Calculated properties

crystal; case; functional; remark; result
the reaction CH3CH(CH3)OH* → CH3C(CH3)OH* + H* on Cu(111); -; RPBE//rev-vdW-DF2; the saddle is mainly another motion than the bond's breaking; Ea,app (from the gas-phase reactant) 1.59 eV
decomposition of surface-bound SiF3N(CH3)2 to surface-bound N(CH3)2 and SiF3 on silicon-terminated CoSi2(111); -; RPBE//rev-vdW-DF2; only an estimate, as no saddle converged; Ea,app (from the gas-phase reactant) 1.78 eV
dissociation of adsorbed SiF3N(CH3)2 into SiF2N(CH3)2* and F* on Si-terminated C54 TiSi2(111); -; RPBE//rev-vdW-DF2; the saddle is mainly another motion than the bond's breaking; Ea,app (from the gas-phase reactant) 1.31 eV
reaction Mo(N(CH3)2)4* → Mo(N(CH3)2)3* + N(CH3)2* on Mo(110) precovered with 4.6 NH per nm²; supercell area of 1.75 nm²; RPBE//rev-vdW-DF2; -; "Ea,app (from the gas-phase reactant) 0.74 eV; difference in gas-referenced transition-state energy between the covered and clean surfaces (covered − clean) 1.26 eV"
the reaction SiH2I2* → SiHI2* + H* on Si-terminated tetragonal MoSi2(112) precovered with 16.9 Si per nm²; 1.24 nm² cell; rev-vdW-DF2; "this method missed its lab check on clean surfaces' barriers; the layer has a lower arrangement that the search missed; the surface itself rearranges; counts from the reactant's rearranged layer; a lower path, on which other bonds change too, may exist"; Ea,app (from the gas-phase reactant) -0.42 eV
reaction Ru(C6H6)(chd)* → Ru(cyclo[CCHCHCHCHCH])(chd)* + H* on Ru(0001) precovered with 1.3 chd per nm²; 1.59 nm² cell, chd: 1,3-cyclohexadiene; rev-vdW-DF2; "this method missed its lab check on clean surfaces' barriers; the search may have missed a lower arrangement of the layer; any barrier to entering the layer is left out"; Ea,app (from the gas-phase reactant) -0.61 eV
CH3CH2CH3(ads) → CH3CHCH3(ads) + H(ads) on Si-terminated NiSi2(111); -; RPBE//rev-vdW-DF2; -; Ea,app (from the gas-phase reactant) 1.93 eV
the reaction SiF3N(CH3)2* → SiF2N(CH3)2* + F* on Si-terminated tetragonal WSi2(112); -; RPBE//rev-vdW-DF2; the saddle has no imaginary mode on a rigid slab; Ea,app (from the gas-phase reactant) 0.95 eV
surface reaction HCOOH_ads → CHOH_ads + O_ads on Ir(111) with 11.6 × 10¹⁴ cm⁻² of preadsorbed F; supercell area of 1.03 nm²; r²SCAN+rVV10//rev-vdW-DF2; "the same calculation in rev-vdW-DF2 missed its lab check on clean surfaces' barriers; any barrier to entering the layer is left out"; Ea,app (from the gas-phase reactant) -0.16 eV
reaction HI* → H* + I* on Al-terminated θ-CuAl2(001) precovered with 10.9 F per nm²; supercell area of 1.46 nm²; RPBE//rev-vdW-DF2; "the layer has a lower arrangement that the search missed; the surface itself rearranges; counts from the reactant's rearranged layer; the top may be too high, as its layer is in a higher form than the reactant's; the search may have missed a lower arrangement of the layer; may include a further rebuilding of the surface; any barrier to entering the layer is left out; only an estimate, as no saddle converged"; Ea,app (from the gas-phase reactant) 0.52 eV
SiF3I(ads) → SiF3(ads) + I(ads) on Si-terminated TaSi2(10-12); -; RPBE//rev-vdW-DF2; -; Ea,app (from the gas-phase reactant) 0.69 eV
the reaction Rh(acac)(cod)* → Rh(acac)* + cod* on Rh(111) precovered with 10.2 Si per nm²; 1.57 nm² cell, acac: acetylacetonate, cod: 1,5-cyclooctadiene; optB88-vdW//rev-vdW-DF2; "the same calculation in rev-vdW-DF2 missed its lab check on clean surfaces' barriers; the barrier may be far too high, as the path may not begin at the reactant's lowest pose; the surface itself rearranges; only an estimate, as no saddle converged"; Ea,app (from the gas-phase reactant) -2.19 eV
decomposition SiH2F2* → SiHF2* + H* over Si-terminated PtSi(011), indexed with b < a < c; -; RPBE//rev-vdW-DF2; -; Ea,app (from the gas-phase reactant) 0.46 eV
decomposition of chemisorbed or physisorbed SiI2 to surface-bound SiI and I on Ni/Si-terminated NiSi(111); -; r²SCAN+rVV10//rev-vdW-DF2; "the same calculation in rev-vdW-DF2 missed its lab check; the saddle has no imaginary mode on a rigid slab; the surface itself rearranges; the barrier may be too low, as DFT didn't follow the whole path"; Ea,app (from the gas-phase reactant) -3.33 eV
reaction Al(CH3CH(CH2)CH3)2(Cp)* → Al(CH3CH(CH2)CH3)(Cp)* + CH3CH(CH2)CH3* on Al-terminated RuAl(100); -; RPBE//rev-vdW-DF2; -; Ea,app (from the gas-phase reactant) 0.81 eV
decomposition of chemisorbed or physisorbed SiHI3 to surface-bound SiHI2 and I on Co/Si-terminated CoSi(100); -; RPBE//rev-vdW-DF2; "the barrier may be too low, as DFT didn't follow the whole path; it probably has a faster way to split"; Ea,app (from the gas-phase reactant) -1.04 eV
surface reaction Al(CH3)2Cl_ads → Al(CH3)2_ads + Cl_ads on single-crystal Ni(111); -; rev-vdW-DF2; "this method missed its lab check; the path may not begin at the reactant's pose; it probably has a faster way to split"; Ea,app (from the gas-phase reactant) -1.51 eV
the reaction SiHI3* → SiI3* + H* on Si-terminated IrSi(011) (axes b < a < c); -; optB88-vdW//rev-vdW-DF2; "the same calculation in rev-vdW-DF2 missed its lab check; the path may rise further; it probably has a faster way to split; only an estimate, as no saddle converged; a reactant or product has no intact minimum; further bonds break past the saddle"; Ea,app (from the gas-phase reactant) -0.97 eV
the reaction CH3CH2CH2CH3* → CH3CH2CH2CH2* + H* on Ru/Si-terminated CsCl-type RuSi(110); -; RPBE//rev-vdW-DF2; -; Ea,app (from the gas-phase reactant) 1.61 eV